Simulation summary

Crystal  Space group  Case  Functional  Formation energy [eV]
Pt10AuAlP2  Pmmm  neutral platinum-site vacancy (12-fold site), 28-atom cell, from the pure elements  PET-MAD-S 1.6 (machine-learned potential)  1.07